transition-state theory on HSE06-D3(BJ)//r2SCAN+rVV10 gives the reaction O-H* + CoCp2 → O-Co(C5H5)* + CpH (CoCp2 = bis(cyclopentadienyl)cobalt) at a full inhibitor layer of bis(dimethylamino)dimethylsilane (bound by SiMe2(NMe2)2 + H* → SiC4H12N* + C2H7N; 2.1 per nm²) on amorphous SiO2 surface bearing 4.1 OH groups per nm² (1.45 nm² surface unit cell, gas-phase pressure of 10 Pa) (remark: not checked against measurements; one patch of a glass that a learned potential made; the slab has a lower form; with estimated vibrations) a Arrhenius activation energy of the reaction from the adsorbed state (250 °C) of 2.62 eV, a log10 of the rate constant of the reaction from the adsorbed state in s⁻¹ (250 °C) of -14.1, a log10 of the reverse rate constant in s⁻¹ (250 °C) of 0.3 and a log10 of the reaction probability per collision (250 °C) of -24.0. HSE06 on r2SCAN geometries gives an O atom (bonded to 2 Ga and 1 Zn at 1.85 to 2.04 Å) in amorphous gallium zinc oxide with an atomic Ga:Zn ratio of 5:1 (quenched sample no. 2, free of defects) (remark: such values missed their lab check; a learned potential made the glass; the sign means little, as η is near 1) a quadrupole coupling C_Q of ¹⁷O of 4.29 MHz. TASK on r2SCAN geometries predicts that In-substituted Si (Fd-3m, dopant site fraction 3.12%, dopant density 1.5×10²¹ cm⁻³) (neutral dopants in a periodic supercell, undoped r2SCAN lattice parameters, without SOC) (remark: not checked against measurements) has a spectral weight kept by the unfolded band (at the Fermi surface) of 65 %, a share of the band on In (at the Fermi surface) of 14 % and a share of the band on the replaced atom before doping (at the Fermi surface) of 3.1 %. r2SCAN+rVV10 predicts that the ligand transfer Cl* + Zn(C2H5)2 → C2H5* + ZnCl(C2H5), which hands C2H5 to a top Ni atom (originally bonded to 5 Cl) on (10-14) NiCl2 surface (cell area 1.44 nm²) (remark: its electronic state is in doubt; the saddle may be that of another motion) has a Bader charge of the reacting Cl atom at the transition state of -0.62 e, a Bader charge of the reacting Zn atom at the transition state of 0.92 e and a Bader charge of the reacting C atom at the transition state of -0.09 e.